ErSF(001) (P4/nmm), terminated by S over Er, from the bulk band edges / hybrid DFT (HSE06) (remark: 4f levels left out) / EA: 5.02 eV
Cs₃(B₁₂H₁₂)Br(011̄2) (R3̄m), terminated by a half layer of Cs over 2 H / DFT (r2SCAN) / outward displacement of the outermost Cs atoms relative to the slab centre: -0.34 Å